DFT (PBEsol) gives hexagonal ordered Hf0.25Ti0.75 [P-6m2] a density of states within about 0.2 eV of the Fermi energy of 1.034 states/eV per atom and an average vF of 2.506 10⁵ m/s.
DFT (PBEsol) predicts that C54 TiSi2 [Fddd] (under uniaxial strain of +1.5% in the [100] direction, other dimensions fixed) has a density of states within about 0.2 eV of the Fermi energy of 0.377 states/eV per atom.
DFT-LDA gives orthorhombic CoPt2Ge2 [Amm2] (pressurized to 2.5 GPa) a density of states within about 0.2 eV of the Fermi energy of 0.552 states/eV per atom.
WC predicts that dhcp Al has a density of states within about 0.2 eV of the Fermi energy of 0.402 states/eV per atom.
DFT (PBEsol) gives cubic MnAuK2F6 [Fm-3m] (in the K2AgMnF6 lattice) a density of states within about 0.2 eV of the Fermi energy of 0.133 states/eV per atom, a spin polarization near EF of 100 % and a maximum spin magnetic moment on a single atom of 3.328 Bohr magnetons.
DFT (PBE) predicts that rhombohedral Ga2PtIrSc4 [R-3m] ((0001)-plane biaxial strain: -1.6%) has a density of states within about 0.2 eV of the Fermi energy of 0.492 states/eV per atom.
r2SCAN meta-GGA gives cubic BiAu2Ag [F-43m] a density of states within about 0.2 eV of the Fermi energy of 0.374 states/eV per atom and an average vF of 10.30 10⁵ m/s.
r2SCAN meta-GGA gives orthorhombic ZnAgPt2 [Pmmm] ((100)-plane biaxial strain: +2%) a density of states within about 0.2 eV of the Fermi energy of 0.334 states/eV per atom, an average vF of 8.327 10⁵ m/s and a direction-averaged in-plane stress σip (positive for tension) of 4.657 GPa.
RPBE+SOC predicts that orthorhombic Ag3Au [Cmmm] has a density of states within about 0.2 eV of the Fermi energy of 0.280 states/eV per atom and an average vF of 11.89 10⁵ m/s.
r2SCAN meta-GGA gives rhombohedral SnHg2NiLi4 [R3m] a density of states within about 0.2 eV of the Fermi energy of 0.321 states/eV per atom.
PW91 gives Co3Pt2Ni3 [P-4m2] a density of states within about 0.2 eV of the Fermi energy of 1.209 states/eV per atom, a spin polarization near EF of -69.23 % and a maximum spin magnetic moment on a single atom of 1.790 Bohr magnetons.
r2SCAN meta-GGA predicts that NbTaTi2Si4 [Pmm2] has a density of states within about 0.2 eV of the Fermi energy of 0.468 states/eV per atom.
optB88-vdW gives trigonal W2N [P-31m] ((0001)-plane biaxial strain: -1%) (remark: doubtful) a density of states within about 0.2 eV of the Fermi energy of 0.620 states/eV per atom.
DFT-LDA predicts that tetragonal Co4Nb3Ti [P4/mmm] ((001)-plane biaxial strain: +1%) has a density of states within about 0.2 eV of the Fermi energy of 1.655 states/eV per atom, a spin polarization near EF of -6.27 % and a maximum spin magnetic moment on a single atom of 0.208 Bohr magnetons.
optB88-vdW gives orthorhombic MoTi [Cmmm] (uniaxial [010] strain of -2.4%) a density of states within about 0.2 eV of the Fermi energy of 1.243 states/eV per atom, an average vF of 4.401 10⁵ m/s, a total energy per atom referenced to zero strain of 3.642 meV/atom and a σ_uniaxial (tensile > 0) of -3.087 GPa.
r²SCAN+rVV10 gives B2 FeCo a density of states within about 0.2 eV of the Fermi energy of 0.350 states/eV per atom, an average vF of 6.546 10⁵ m/s, a spin polarization near EF of -26.55 % and a maximum spin magnetic moment on a single atom of 3.028 Bohr magnetons. Measurements on it find an ordered moment of 2.9 μB (for Fe, ordered alloy, neutron diffraction and magnetometer).
DFT (PBEsol) gives hexagonal FeMnAs [P-62m] ((10-10)-plane biaxial strain: +1.5%) (remark: doubtful) a density of states within about 0.2 eV of the Fermi energy of 0.487 states/eV per atom and a spin polarization near EF of -17.58 %.
DFT-LDA gives tetragonal Ti2BaSb2S [P4/mmm] (uniaxial [001] strain of +1.6%) a density of states within about 0.2 eV of the Fermi energy of 1.147 states/eV per atom and a maximum spin magnetic moment on a single atom of 0.000 Bohr magnetons.
DFT (PBE) gives monoclinic Ni3PdGe2Si2 [Pm] ((001)-plane biaxial strain: +1%) a density of states within about 0.2 eV of the Fermi energy of 0.332 states/eV per atom, a total energy per atom referenced to zero strain of 1.380 meV/atom and a direction-averaged in-plane stress σip (positive for tension) of 1.747 GPa.
optB88-vdW gives La2InPbSi2 [Imm2] a density of states within about 0.2 eV of the Fermi energy of 0.467 states/eV per atom.
DFT (PBE) gives trigonal MoSiC2 [P3m1] (pressurized to 4 GPa) a density of states within about 0.2 eV of the Fermi energy of 0.428 states/eV per atom.
DFT (PBEsol) predicts that cubic PbCd3Se4 [Pm-3m] has a density of states within about 0.2 eV of the Fermi energy of 0.160 states/eV per atom.
DFT (PBE) gives monoclinic Bi7As3 [Cm] ((010)-plane biaxial strain: -3%) (remark: doubtful) a density of states within about 0.2 eV of the Fermi energy of 0.160 states/eV per atom.
DFT (PBE) gives rhombohedral ordered Sn0.5Ge0.5Pb4 [R3m] a density of states within about 0.2 eV of the Fermi energy of 0.297 states/eV per atom.